compound	symmetry	system	theory	remark	CQ(¹¹⁵In) [MHz]	EFG asymmetry parameter η	∫(ρ↑ − ρ↓) dV over the atom's Voronoi cell [electrons]	local s-channel spin population (PAW-sphere projection) [electrons]	local p-channel spin population (PAW-sphere projection) [electrons]
bixbyite In2O3	Ia-3, No. 206	C(O)-Ga(In) pair, charge +3, spin 1/2, on the In site with 6 O at a mean 2.19 Å, about C1 symmetry, nucleus: In with 5 O at 2.08 to 2.29 Å, 6.24 Å from the atom with the most spin	HSE06 hybrid DFT	probably depends on the cell's size	219	0.78	0.012	0.009	0.002